{"formula": "La2MnTiO6", "sg": "P21/c", "case": "(10-1) surface", "xc": "r2SCAN meta-GGA", "surface energy [J/m2]": 1.16}